Relaxed structures from a DFT study of a C dangling bond (backed by three Si) near the interface of SiO2 on the polar faces of 4H-SiC

They can include metastable forms and reference structures, such as a clean host or a free molecule. Learned potentials proposed many of the starting structures, and made any amorphous part.

A reaction's end (C91ClH9O63Si120), relaxed in r2SCAN:
284
Lattice="11.0972 0 0 -0.4268 11.089 0 -0.8096 0.6209 25.9901" pbc="T T T"
C 4.062 4.628 0.512
C 3.173 7.618 0.637
C 7.966 1.036 0.743
C 4.945 1.634 0.68
C 0.976 5.295 0.735
C 6.16 6.857 0.705
C 8.278 9.021 0.705
C 10.851 0.107 0.777
C 1.89 2.374 0.774
C 10.019 3.045 0.79
C 7.038 3.884 0.784
C 9.187 6.06 0.822
C 0.187 8.283 0.812
C 5.307 9.812 0.792
C 2.322 10.547 0.798
Si 3.63 2.893 1.248
Si 2.757 5.846 1.178
Si 5.741 5.123 1.297
Si 4.881 8.08 1.338
Si 7.038 10.316 1.276
Si 1.462 0.654 1.396
Si 6.606 2.172 1.364
Si 0.61 3.572 1.391
Si 8.742 4.311 1.395
Si -0.222 6.579 1.441
Si 7.856 7.315 1.355
Si 1.899 8.807 1.361
Si 9.985 9.493 1.384
Si 4.041 11.038 1.383
Si 9.637 1.36 1.503
C 2.755 5.837 3.133
C 6.603 2.147 3.248
C 3.624 2.893 3.175
C 5.733 5.105 3.199
C 7.88 7.313 3.238
C 4.883 8.066 3.223
C 1.909 8.796 3.246
C 7.039 10.306 3.198
C 1.472 0.663 3.273
C 9.606 1.383 3.338
C 0.623 3.604 3.27
C 8.741 4.35 3.268
C -0.217 6.566 3.295
C 10.004 9.515 3.265
C 4.042 11.03 3.258
Si 5.315 3.382 3.85
Si 2.345 4.12 3.829
Si 4.453 6.335 3.829
Si 6.596 8.566 3.841
Si 6.178 0.424 3.87
Si 3.189 1.173 3.867
Si 0.214 1.891 3.929
Si 8.305 2.628 3.899
Si 10.45 4.838 3.897
Si 7.443 5.589 3.858
Si 1.501 7.064 3.86
Si 9.586 7.798 3.893
Si 3.612 9.3 3.875
Si 0.623 10.019 3.889
Si 8.731 10.745 3.904
C 2.348 4.121 5.741
C 4.459 6.338 5.734
C 6.595 8.561 5.742
C 6.176 0.412 5.762
C 3.189 1.168 5.768
C 0.206 1.893 5.802
C 8.303 2.628 5.778
C 5.318 3.376 5.75
C 10.448 4.845 5.776
C 7.447 5.591 5.751
C 1.498 7.067 5.756
C 9.59 7.802 5.776
C 3.613 9.298 5.768
C 0.626 10.024 5.782
C 8.73 10.75 5.785
Si 1.486 0.664 6.41
Si 9.584 1.391 6.394
Si 6.592 2.134 6.385
Si 3.618 2.889 6.393
Si 0.644 3.625 6.388
Si 8.733 4.357 6.379
Si 5.735 5.107 6.367
Si 2.768 5.839 6.389
Si -0.212 6.573 6.379
Si 7.87 7.323 6.369
Si 4.89 8.062 6.377
Si 1.912 8.793 6.397
Si 10.015 9.527 6.406
Si 7.021 10.273 6.402
Si 4.043 11.021 6.397
C 7.868 7.33 8.245
C 1.484 0.668 8.299
C 9.583 1.389 8.265
C 6.588 2.125 8.267
C 3.619 2.884 8.291
C 0.649 3.626 8.266
C 8.737 4.356 8.256
C 5.732 5.109 8.25
C 2.765 5.839 8.287
C -0.207 6.579 8.255
C 4.893 8.061 8.273
C 1.913 8.794 8.287
C 10.016 9.533 8.29
C 7.02 10.277 8.293
C 4.041 11.018 8.293
Si 6.999 3.856 8.845
Si 9.168 6.112 8.837
Si 7.88 0.915 8.923
Si 4.889 1.65 8.944
Si 1.915 2.399 8.93
Si 10.044 3.105 8.858
Si 4.04 4.607 8.924
Si 1.058 5.345 8.918
Si 6.17 6.829 8.896
Si 3.195 7.564 8.924
Si 0.203 8.299 8.91
Si 8.302 9.044 8.913
Si 5.315 9.782 8.929
Si 2.337 10.521 8.923
Si -0.659 11.264 8.916
C 10.055 3.094 10.719
C 6.991 3.848 10.695
C 9.167 6.119 10.686
C 7.884 0.92 10.833
C 1.913 2.408 10.836
C 4.044 4.608 10.832
C 1.057 5.342 10.828
C 6.172 6.828 10.793
C 3.199 7.567 10.829
C 0.199 8.294 10.8
C 8.3 9.044 10.809
C 5.315 9.783 10.834
C 2.332 10.523 10.81
C -0.663 11.273 10.808
C 4.887 1.649 10.871
Si 8.737 4.354 11.115
Si 1.477 0.674 11.418
Si 5.777 5.091 11.398
Si -0.252 6.56 11.408
Si 7.887 7.298 11.402
Si 1.902 8.798 11.427
Si 10.018 9.542 11.407
Si 9.592 1.425 11.461
Si 6.613 2.162 11.455
Si 3.607 2.898 11.504
Si 0.608 3.619 11.462
Si 2.771 5.844 11.463
Si 4.909 8.058 11.473
Si 7.024 10.279 11.454
Si 4.027 10.998 11.484
C 8.744 4.339 12.839
C 1.481 0.677 13.275
C 5.822 5.078 13.277
C -0.28 6.533 13.31
C 7.905 7.271 13.301
C 1.885 8.796 13.301
C 10.02 9.558 13.276
C 7.023 10.281 13.346
C 9.589 1.452 13.44
C 6.628 2.175 13.383
C 0.568 3.622 13.412
C 2.79 5.859 13.371
C 4.927 8.053 13.416
C 4.025 10.982 13.404
C 3.589 2.917 13.465
Si 7.642 5.437 13.814
Si 8.361 2.878 13.894
Si 10.202 4.792 13.865
Si 4.563 6.295 13.933
Si 1.425 7.074 13.907
Si 9.601 7.815 13.862
Si 0.622 10.044 13.893
Si 8.734 10.779 13.942
Si 6.17 0.435 13.974
Si 3.167 1.145 13.972
Si 0.229 1.873 14.003
Si 5.356 3.407 13.961
Si 2.252 4.189 14.035
Si 6.668 8.528 13.982
Si 3.567 9.22 14.03
C 8.725 4.404 15.165
H 1.253 7.157 15.352
O 9.546 7.95 15.492
O 0.671 10.211 15.538
O 6.032 0.482 15.589
O 2.957 1.029 15.605
O 5.532 3.603 15.593
O 1.986 4.464 15.649
O 4.817 6.15 15.562
O 6.997 8.571 15.618
O 3.358 8.964 15.65
O 8.743 10.528 15.576
O 0.427 1.659 15.667
Si 8.5 9.017 16.146
Si 1.529 0.543 16.228
H 8.707 4.444 16.252
Si 5.196 4.886 16.518
O 2.522 6.734 17.031
H 10.359 1.75 17.106
Si 2.422 5.131 17.062
Si 3.073 8.253 17.09
Si 6.196 0.792 17.152
O 7.409 1.843 17.326
O 3.879 4.517 17.385
O 6.263 5.258 17.665
O 8.793 8.972 17.71
O 4.853 1.474 17.779
O 6.089 10.443 17.842
O 1.221 11.479 17.83
O 4.487 8.269 17.855
O 9.971 1.532 17.965
O 1.957 9.023 17.972
O 1.501 4.661 18.297
Si 8.57 2.173 18.405
O 8.702 3.788 18.575
Si 5.609 9.112 18.636
O 8.934 6.477 18.706
Si 8.4 7.992 18.932
Si 1.456 10.248 18.892
O 6.786 8.064 18.976
Si 4.481 2.24 19.165
O 2.896 2.615 19.288
Si 5.823 5.062 19.254
O 5.394 3.518 19.456
Si 8.644 5.101 19.524
Si 1.824 3.788 19.627
H 4.772 5.983 19.674
O 0.061 10 19.657
O 8.102 1.454 19.78
O 5.025 9.621 20.039
O 2.593 10.511 20.034
O 0.409 3.167 20.094
O 7.157 5.267 20.144
O 4.854 1.198 20.334
O 9.038 8.583 20.278
H 1.976 1.36 20.748
O 9.684 4.925 20.739
Si 4.08 10.75 20.67
Si 10.073 9.699 20.823
O 2.408 4.681 20.871
Si 8.631 1.17 21.277
Si -0.579 3.652 21.299
O 9.194 10.975 21.292
O 9.495 2.48 21.711
O 1.046 6.721 21.766
Cl 1.477 1.105 21.902
O -0.26 9.039 22.091
O 7.315 0.943 22.218
Si 1.632 5.263 22.182
O 4.485 10.671 22.239
O 0.382 4.242 22.487
Si 0.185 7.656 22.771
Si 5.598 11.516 23.082
O 9.965 6.805 23.22
O 2.524 5.501 23.513
O 5.202 1.549 23.871
O 8.844 4.454 24.105
O 1.141 7.937 24.055
O 4.111 3.693 24.24
O 9.779 2.025 24.324
O 5.075 5.985 24.316
O 3.937 8.177 24.276
O 6.682 8.235 24.287
O 8.707 10.377 24.341
O 6.155 10.636 24.305
O 2.407 10.125 24.369
O 0.006 11.208 24.391
O 2.61 1.599 24.486
Si 9.596 5.874 24.481
Si 3.674 5.17 24.613
Si 4.078 2.207 24.795
Si 5.322 7.507 24.826
Si 2.446 8.564 24.779
Si 7.316 9.664 24.84
Si 9.633 11.62 24.907
Si 1.507 11.309 24.959
Si 8.809 3.115 25.052
O 7.456 2.134 25.333
O -0.086 5.662 25.293
O 8.551 6.755 25.363
H 1.001 3.004 25.669
H 6.259 4.487 25.679
H -0.636 8.859 25.707
H 4.461 10.449 25.69

A reaction's end (C91ClH9O63Si120), relaxed in r2SCAN:
284
Lattice="11.0972 0 0 -0.4268 11.089 0 -0.8096 0.6209 25.9901" pbc="T T T"
C 4.087 4.634 0.52
C 4.924 1.617 0.628
C 3.165 7.592 0.631
C 10.85 0.07 0.724
C 7.966 1.023 0.729
C 6.166 6.843 0.701
C 8.266 9.002 0.694
C 2.319 10.524 0.726
C 1.927 2.471 0.83
C 10.039 3.018 0.77
C 7.04 3.867 0.783
C 0.954 5.332 0.774
C 9.161 6.037 0.813
C 0.175 8.267 0.807
C 5.302 9.795 0.773
Si 2.757 5.837 1.192
Si 1.464 0.641 1.327
Si 6.599 2.153 1.338
Si 3.687 2.914 1.28
Si 5.754 5.118 1.303
Si 4.876 8.064 1.324
Si 1.891 8.793 1.335
Si 7.031 10.302 1.262
Si 4.027 11.02 1.341
Si 0.586 3.609 1.428
Si 8.743 4.287 1.394
Si 7.85 7.304 1.363
Si 9.975 9.477 1.37
Si 9.643 1.334 1.478
Si -0.247 6.584 1.458
C 2.75 5.833 3.14
C 1.474 0.679 3.224
C 6.595 2.138 3.231
C 3.638 2.895 3.19
C 5.735 5.103 3.204
C 7.872 7.312 3.243
C 4.876 8.06 3.212
C 1.901 8.796 3.226
C 7.032 10.301 3.186
C 4.031 11.024 3.227
C 9.608 1.375 3.318
C 0.613 3.62 3.289
C 8.738 4.339 3.268
C -0.245 6.573 3.307
C 9.996 9.515 3.254
Si 2.346 4.122 3.837
Si 4.451 6.332 3.83
Si 6.587 8.563 3.837
Si 6.168 0.417 3.854
Si 3.191 1.171 3.85
Si 0.21 1.892 3.914
Si 8.301 2.616 3.887
Si 5.325 3.38 3.858
Si 10.434 4.845 3.912
Si 7.442 5.585 3.86
Si 1.487 7.065 3.854
Si 9.573 7.805 3.901
Si 3.604 9.296 3.858
Si 0.618 10.026 3.862
Si 8.724 10.743 3.894
C 2.345 4.12 5.744
C 4.455 6.338 5.734
C 6.588 8.561 5.738
C 6.169 0.411 5.751
C 3.184 1.167 5.755
C 0.203 1.892 5.79
C 8.299 2.624 5.77
C 5.32 3.376 5.754
C 10.44 4.847 5.785
C 7.445 5.591 5.752
C 1.49 7.069 5.75
C 9.582 7.808 5.78
C 3.607 9.298 5.755
C 0.622 10.031 5.763
C 8.723 10.751 5.777
Si 1.483 0.666 6.403
Si 9.581 1.39 6.388
Si 6.589 2.13 6.383
Si 3.616 2.887 6.39
Si 0.64 3.624 6.387
Si 8.727 4.355 6.381
Si 5.733 5.108 6.369
Si 2.763 5.842 6.388
Si -0.219 6.578 6.381
Si 7.863 7.325 6.37
Si 4.884 8.063 6.374
Si 1.906 8.796 6.387
Si 10.011 9.532 6.4
Si 7.014 10.274 6.396
Si 4.037 11.02 6.389
C 7.862 7.332 8.245
C 1.481 0.67 8.293
C 9.579 1.391 8.261
C 6.584 2.125 8.265
C 3.616 2.884 8.29
C 0.645 3.627 8.265
C 8.731 4.356 8.257
C 5.728 5.111 8.252
C 2.76 5.842 8.285
C -0.212 6.583 8.256
C 4.887 8.064 8.27
C 1.907 8.798 8.28
C 10.014 9.537 8.285
C 7.016 10.28 8.289
C 4.036 11.02 8.287
Si 6.993 3.857 8.847
Si 9.162 6.114 8.837
Si 7.877 0.917 8.922
Si 4.885 1.651 8.944
Si 1.912 2.401 8.93
Si 10.04 3.106 8.859
Si 4.035 4.609 8.924
Si 1.053 5.347 8.918
Si 6.164 6.832 8.898
Si 3.189 7.568 8.921
Si 0.199 8.303 8.908
Si 8.298 9.047 8.91
Si 5.31 9.784 8.926
Si 2.333 10.523 8.92
Si -0.662 11.267 8.915
C 10.052 3.097 10.72
C 6.986 3.85 10.698
C 9.162 6.122 10.686
C 7.88 0.925 10.833
C 1.909 2.411 10.837
C 4.039 4.612 10.831
C 1.052 5.345 10.828
C 6.167 6.833 10.795
C 3.193 7.571 10.828
C 0.195 8.298 10.799
C 8.298 9.048 10.805
C 5.311 9.787 10.831
C 2.329 10.527 10.809
C -0.666 11.277 10.807
C 4.882 1.652 10.874
Si 8.733 4.357 11.116
Si 1.474 0.677 11.42
Si 5.772 5.095 11.401
Si -0.257 6.564 11.41
Si 7.883 7.302 11.401
Si 1.897 8.803 11.43
Si 10.015 9.546 11.409
Si 7.022 10.282 11.45
Si 9.589 1.428 11.463
Si 6.607 2.166 11.462
Si 3.603 2.903 11.508
Si 0.605 3.624 11.466
Si 2.765 5.847 11.463
Si 4.902 8.064 11.473
Si 4.024 11.001 11.488
C 8.74 4.342 12.84
C 1.479 0.681 13.277
C 5.816 5.084 13.282
C -0.285 6.538 13.313
C 7.901 7.275 13.299
C 1.879 8.801 13.305
C 10.018 9.563 13.279
C 7.022 10.284 13.338
C 9.586 1.457 13.442
C 6.621 2.18 13.396
C 0.567 3.63 13.419
C 2.785 5.864 13.368
C 4.919 8.06 13.416
C 4.022 10.985 13.41
C 3.585 2.924 13.47
Si 7.638 5.442 13.815
Si 8.357 2.883 13.898
Si 10.197 4.797 13.867
Si 4.556 6.304 13.935
Si 1.422 7.077 13.909
Si 9.597 7.82 13.865
Si 0.619 10.05 13.901
Si 8.73 10.783 13.942
Si 6.171 0.431 13.976
Si 3.166 1.151 13.973
Si 0.228 1.878 14.005
Si 5.349 3.417 13.976
Si 2.251 4.199 14.048
Si 6.662 8.532 13.977
Si 3.558 9.222 14.044
C 8.721 4.411 15.165
H 1.262 7.152 15.356
O 9.536 7.957 15.497
O 0.673 10.22 15.549
O 6.063 0.436 15.592
O 2.962 1.033 15.606
O 5.51 3.631 15.609
O 4.794 6.172 15.565
O 6.986 8.575 15.611
O 8.734 10.532 15.575
O 0.434 1.668 15.667
O 2.003 4.488 15.663
O 3.328 8.954 15.662
Si 8.484 9.021 16.145
Si 1.536 0.553 16.236
H 8.7 4.452 16.251
Si 5.189 4.923 16.534
H 10.406 1.765 17.101
Si 2.402 5.146 17.097
O 2.442 6.762 17.101
Si 3.079 8.258 17.122
Si 6.226 0.757 17.153
O 7.454 1.794 17.319
O 3.882 4.585 17.423
O 4.89 1.471 17.745
O 6.283 5.292 17.66
O 8.749 8.983 17.712
O 1.656 0.428 17.837
O 4.541 8.19 17.796
O 6.079 10.418 17.881
O 10.02 1.541 17.96
O 2.093 9.118 18.077
O 1.49 4.584 18.307
Si 8.61 2.167 18.387
O 8.731 3.791 18.513
Si 5.574 9.078 18.649
O 8.953 6.506 18.696
Si 8.384 8.008 18.944
O 6.772 8.072 19.05
Si 1.481 10.338 18.951
Si 4.565 2.228 19.145
O 3.002 2.614 19.272
Si 5.894 5.052 19.259
O 5.498 3.496 19.416
Si 8.713 5.097 19.476
Si 1.892 3.719 19.631
O 0.064 10.026 19.649
H 4.845 5.948 19.733
O 8.164 1.471 19.78
O 4.848 9.563 19.995
O 7.241 5.244 20.138
O 0.543 3.01 20.183
O 2.506 10.686 20.181
O 4.976 1.175 20.29
O 9.025 8.623 20.278
O 9.824 4.9 20.625
Si 4.06 10.781 20.683
O 2.454 4.698 20.827
Si 10.088 9.71 20.817
Si 8.685 1.193 21.28
Si -0.497 3.633 21.273
O 9.28 11.022 21.316
O 9.536 2.514 21.711
O 1.018 6.72 21.725
Si 1.686 5.299 22.127
O -0.248 9.023 22.065
O 7.373 0.939 22.214
O 4.525 10.698 22.234
O 0.456 4.251 22.456
Si 0.155 7.634 22.752
Si 5.643 11.542 23.072
O 9.909 6.805 23.194
O 2.603 5.579 23.435
O 5.285 1.624 23.829
O 1.125 7.884 24.027
O 8.937 4.409 24.091
O 9.698 1.878 24.24
O 4.011 3.659 24.187
O 6.628 8.233 24.244
O 2.703 1.399 24.269
O 5.128 5.905 24.333
O 3.914 8.044 24.273
O 2.445 10.02 24.341
O 8.679 10.259 24.295
O 6.151 10.657 24.314
O -0.02 10.878 24.272
Si 9.51 5.913 24.481
Si 3.68 5.154 24.59
Si 4.065 2.162 24.717
H 0.683 1.928 24.782
Si 5.326 7.443 24.822
Si 2.434 8.472 24.763
Si 7.275 9.631 24.827
Si 1.484 11.194 24.848
Si 9.646 11.478 24.823
Si 8.845 3.054 25.016
Cl 1.069 3.707 25.103
O 7.458 2.13 25.329
O 8.333 6.648 25.339
H 0.617 1.506 25.395
O -0.222 6.02 25.359
H 6.267 4.485 25.679
H -0.657 8.823 25.703
H 4.456 10.42 25.671

A reaction's end (C91ClH9O63Si120), relaxed in r2SCAN:
284
Lattice="11.0972 0 0 -0.4268 11.089 0 -0.8096 0.6209 25.9901" pbc="T T T"
C 4.061 4.624 0.51
C 3.172 7.615 0.634
C 7.966 1.032 0.742
C 4.942 1.63 0.68
C 0.976 5.292 0.735
C 6.159 6.853 0.703
C 8.277 9.018 0.705
C 10.849 0.104 0.78
C 1.889 2.371 0.775
C 10.019 3.042 0.791
C 7.038 3.881 0.782
C 9.187 6.057 0.82
C 0.186 8.28 0.811
C 5.307 9.809 0.791
C 2.322 10.544 0.797
Si 3.629 2.89 1.249
Si 2.757 5.843 1.178
Si 5.74 5.12 1.296
Si 4.88 8.076 1.337
Si 7.037 10.312 1.277
Si 1.461 0.651 1.396
Si 6.605 2.168 1.362
Si 0.609 3.57 1.393
Si 8.742 4.309 1.395
Si -0.222 6.576 1.441
Si 7.855 7.312 1.355
Si 1.899 8.804 1.36
Si 9.984 9.489 1.385
Si 4.04 11.034 1.383
Si 9.635 1.358 1.505
C 2.754 5.835 3.132
C 6.602 2.144 3.246
C 3.623 2.891 3.174
C 5.732 5.103 3.198
C 7.879 7.311 3.237
C 4.882 8.064 3.221
C 1.908 8.793 3.245
C 7.039 10.304 3.197
C 1.471 0.661 3.273
C 9.605 1.382 3.339
C 0.622 3.602 3.27
C 8.74 4.348 3.267
C -0.218 6.564 3.294
C 10.003 9.512 3.266
C 4.041 11.028 3.257
Si 5.315 3.379 3.849
Si 2.344 4.119 3.83
Si 4.452 6.333 3.828
Si 6.596 8.563 3.841
Si 6.177 0.422 3.87
Si 3.189 1.171 3.867
Si 0.214 1.889 3.929
Si 8.304 2.626 3.899
Si 10.448 4.837 3.898
Si 7.442 5.587 3.858
Si 1.5 7.062 3.86
Si 9.585 7.796 3.894
Si 3.611 9.297 3.874
Si 0.622 10.017 3.889
Si 8.73 10.743 3.905
C 5.318 3.375 5.75
C 2.347 4.12 5.741
C 7.446 5.59 5.75
C 4.458 6.337 5.733
C 6.594 8.56 5.741
C 6.176 0.412 5.762
C 3.188 1.167 5.768
C 0.205 1.892 5.802
C 8.302 2.627 5.778
C 10.447 4.844 5.776
C 1.497 7.066 5.755
C 9.589 7.801 5.776
C 3.612 9.297 5.767
C 0.625 10.023 5.782
C 8.729 10.749 5.785
Si 1.486 0.663 6.411
Si 9.583 1.39 6.394
Si 6.591 2.133 6.385
Si 3.617 2.888 6.393
Si 0.644 3.624 6.389
Si 8.732 4.357 6.38
Si 5.734 5.106 6.367
Si 2.767 5.838 6.389
Si -0.212 6.573 6.379
Si 7.869 7.322 6.369
Si 4.889 8.061 6.377
Si 1.912 8.792 6.397
Si 10.014 9.526 6.406
Si 7.02 10.272 6.402
Si 4.042 11.02 6.397
C 5.732 5.11 8.25
C 7.867 7.33 8.245
C 1.484 0.668 8.299
C 9.582 1.389 8.265
C 6.587 2.125 8.267
C 3.618 2.884 8.291
C 0.649 3.627 8.266
C 8.736 4.356 8.255
C 2.764 5.84 8.286
C -0.208 6.58 8.255
C 4.892 8.062 8.272
C 1.912 8.795 8.286
C 10.015 9.533 8.29
C 7.019 10.277 8.293
C 4.04 11.018 8.293
Si 6.998 3.857 8.845
Si 9.167 6.113 8.837
Si 7.879 0.915 8.923
Si 4.888 1.651 8.945
Si 1.915 2.4 8.931
Si 10.043 3.105 8.859
Si 4.039 4.607 8.925
Si 1.058 5.345 8.919
Si 6.169 6.83 8.896
Si 3.194 7.564 8.924
Si 0.202 8.299 8.91
Si 8.301 9.044 8.913
Si 5.314 9.782 8.929
Si 2.336 10.521 8.923
Si -0.659 11.264 8.917
C 10.054 3.096 10.719
C 6.991 3.849 10.695
C 9.166 6.12 10.685
C 7.883 0.922 10.832
C 1.912 2.41 10.836
C 4.043 4.61 10.831
C 1.056 5.343 10.828
C 6.171 6.83 10.793
C 3.198 7.569 10.829
C 0.198 8.296 10.8
C 8.299 9.045 10.807
C 5.314 9.784 10.833
C 2.332 10.525 10.81
C -0.664 11.274 10.807
C 4.886 1.651 10.871
Si 8.737 4.356 11.115
Si 1.477 0.676 11.418
Si 5.777 5.093 11.398
Si -0.253 6.562 11.409
Si 7.886 7.3 11.402
Si 1.901 8.8 11.428
Si 10.017 9.543 11.408
Si 9.591 1.426 11.462
Si 6.612 2.164 11.456
Si 3.606 2.901 11.505
Si 0.607 3.622 11.464
Si 2.769 5.846 11.464
Si 4.907 8.061 11.472
Si 7.024 10.28 11.453
Si 4.027 11 11.485
C 8.744 4.341 12.839
C 1.48 0.679 13.274
C 5.821 5.081 13.276
C -0.281 6.535 13.31
C 7.904 7.273 13.3
C 1.884 8.799 13.301
C 10.02 9.56 13.276
C 7.024 10.283 13.343
C 9.588 1.455 13.44
C 6.626 2.179 13.384
C 0.568 3.626 13.413
C 2.789 5.862 13.37
C 4.926 8.057 13.413
C 4.024 10.985 13.404
C 3.588 2.921 13.466
Si 7.64 5.439 13.814
Si 8.36 2.881 13.894
Si 10.201 4.794 13.866
Si 4.562 6.301 13.931
Si 1.425 7.076 13.907
Si 9.6 7.817 13.862
Si 0.621 10.047 13.894
Si 8.734 10.781 13.942
Si 6.171 0.436 13.972
Si 3.166 1.149 13.972
Si 0.229 1.876 14.003
Si 5.354 3.411 13.963
Si 2.251 4.194 14.04
Si 6.667 8.53 13.981
Si 3.565 9.224 14.031
C 8.724 4.406 15.165
H 1.253 7.16 15.352
O 9.543 7.953 15.493
O 0.67 10.216 15.539
O 6.045 0.475 15.586
O 2.957 1.031 15.604
O 5.527 3.614 15.595
O 4.817 6.164 15.559
O 6.995 8.573 15.615
O 3.351 8.969 15.65
O 8.741 10.53 15.576
O 0.427 1.664 15.665
O 1.986 4.474 15.652
Si 8.497 9.019 16.146
Si 1.529 0.548 16.23
H 8.705 4.447 16.252
Si 5.195 4.902 16.517
O 2.501 6.749 17.04
H 10.366 1.762 17.102
Si 2.414 5.143 17.071
Si 3.071 8.262 17.095
Si 6.204 0.784 17.15
O 7.415 1.838 17.328
O 3.88 4.544 17.386
O 6.266 5.271 17.661
O 8.785 8.973 17.711
O 4.858 1.462 17.764
O 4.498 8.257 17.837
O 6.098 10.436 17.842
O 1.216 11.493 17.83
O 9.977 1.54 17.96
O 1.983 9.054 17.99
O 1.497 4.663 18.304
Si 8.575 2.172 18.405
O 8.701 3.788 18.584
Si 5.603 9.108 18.633
O 8.931 6.483 18.708
Si 8.394 7.998 18.935
Si 1.456 10.278 18.905
O 6.782 8.068 18.991
Si 4.484 2.237 19.146
O 2.915 2.629 19.221
Si 5.82 5.058 19.247
O 5.415 3.507 19.433
Si 8.635 5.107 19.523
Si 1.829 3.753 19.615
H 4.763 5.968 19.674
O 0.056 10.009 19.655
O 8.119 1.445 19.782
O 4.991 9.618 20.022
O 0.396 3.164 20.078
O 7.15 5.272 20.143
O 2.568 10.53 20.074
O 4.87 1.2 20.316
O 9.034 8.591 20.281
O 9.675 4.937 20.744
Si 4.073 10.764 20.667
Si 10.078 9.698 20.824
O 2.413 4.645 20.869
Si 8.641 1.167 21.28
Si -0.587 3.658 21.273
O 9.213 10.978 21.314
O 9.509 2.477 21.713
Cl 1.661 1.097 21.79
O 1.043 6.694 21.759
O -0.246 9.025 22.081
O 7.325 0.947 22.224
Si 1.64 5.24 22.17
O 4.495 10.676 22.231
O 0.393 4.202 22.477
H 1.16 1.884 22.67
Si 0.192 7.642 22.763
Si 5.604 11.515 23.08
O 9.97 6.796 23.218
O 2.521 5.481 23.508
O 5.201 1.541 23.876
O 1.152 7.925 24.044
O 8.849 4.448 24.104
O 4.111 3.687 24.241
O 9.792 2.023 24.326
O 5.072 5.98 24.314
O 3.939 8.175 24.273
O 6.683 8.229 24.287
O 8.705 10.373 24.343
O 6.156 10.631 24.302
O 2.408 10.121 24.367
O 0.002 11.203 24.398
O 2.602 1.601 24.483
Si 9.598 5.87 24.481
Si 3.673 5.164 24.612
Si 4.078 2.201 24.797
Si 5.322 7.502 24.825
Si 2.448 8.559 24.776
Si 7.314 9.659 24.84
Si 9.63 11.613 24.913
Si 1.505 11.301 24.958
Si 8.814 3.111 25.052
O 7.464 2.124 25.331
O -0.085 5.657 25.293
O 8.552 6.751 25.362
H 0.997 3.004 25.672
H 6.26 4.485 25.677
H -0.638 8.856 25.706
H 4.462 10.447 25.689
